crystal & system & theory & remark & result \\
\hline
non-crystalline SiO$_{2}$ with 4.1 surface OH groups per square nanometer & reaction O-H* + Ru(C6H6)(chd) → O-Ru(C6H6)(chd·H)* (Ru(C6H6)(chd) = (benzene)(1,3-cyclohexadiene)ruthenium) at a full inhibitor layer of (dimethylamino)trimethylsilane (bound by SiMe3(NMe2) + H* → SiC3H9* + C2H7N; 2.8 per nm²), less one molecule per cell,, A = 1.45 nm² per cell & optB88-vdW//r²SCAN+rVV10 & not checked against measurements; one patch of a glass that a learned potential made; the slab has a lower form & reaction energy from the separated reactants to the adsorbed products -0.28 eV \\
clean (110) surface of molybdenum & N atom (in C8H24N4Ta; bonded to 2 C and Ta, and to Mo of the surface; N-C 1.46 to 1.47 Å, N-Ta 2.15 Å, N-surface Mo 2.27 Å) of reacted Ta(NMe2)5 (split into C8H24N4Ta (on Mo) and C2H6N (on Mo)), θ = 0.89 nm⁻² & r²SCAN on r²SCAN+rVV10 geometries & other products may be lower & Bader effective charge of nitrogen in the ground state -1.25 e; Bader charge on N in the core-hole state, including the charge of the hole -1.21 e; Bader electrons gained by the adsorbate upon core-hole creation (overestimates the charge transfer) 0.74 \\